Crystal, Symmetry, System, Functional, Remark, Result
Nb2SiSb3, P-4m2, -, r2SCAN meta-GGA, -, formation energy per atom -0.23 eV per atom
Li2TiO3 (lithium titanium oxide), Cmmm, -, SCAN+rVV10, -, electron band mass 0.93 m₀
WRh2, Immm, -, PBEsol+DMFT, -, calculated E_gap 0.00 eV
LaNiAl4Ge2 (lanthanum nickel aluminum germanide), R-3m, +2% (0001) biaxial strain, r²SCAN+rVV10, -, average volume per atom 19.9 Å³/atom
MgCd3SeTe3, Cm, -, DFT (PBEsol), doubtful, "relative permittivity ε_r (electronic contribution, averaged over directions) 7.649; static refractive index n(0) averaged over directions 2.766"
BaSrMo2O8, Pm, -1.6% biaxial strain in the (100) plane, r²SCAN+SOC, -, average volume per atom 16.2 Å³/atom
Bi2OS2, Ibam, +4.5% shear strain between [100] and [001], PET-OMAD-S+D3(BJ) (machine-learned potential), -, strain-induced change in total energy 3.468 meV per atom; τ 1.225 GPa
Ba3Ga2O6 (barium gallium oxide), I4/mmm, -, SevenNet-0 (machine-learned potential), -, minimum optical phonon frequency ω_min at the Γ point (imaginary modes negative) 61.58 cm^-1
LaPbSbO6, P312, -, evGW0@PBEsol, -, calculated E_gap 3.77 eV
CdZn3S4 (cadmium zinc sulfide), P-4m2, -, PET-OMat-S+D3(BJ) (machine-learned potential), -, average volume per atom 20.8 Å³/atom
Sc3CuIn2 intermetallic, P4/mmm, -, r2SCAN meta-GGA, doubtful: two programs disagree under PBEsol, c-axis lattice parameter 11.32 Å
Cs2SnCl4I2, I4/mmm, -, DFT-LDA, doubtful, harmonic mean of the directional hole effective masses 0.913 m₀